Calculated properties

We ran an independent-particle absorption spectrum (r2SCAN, shifted to HSE06's gap) on Si3F10 [P-1] and found that its calculated height of the onset of absorption above the band gap is 0.00 eV, its birefringence at 589 nm is 0.340 and its refractive index at 589 nm is 1.43.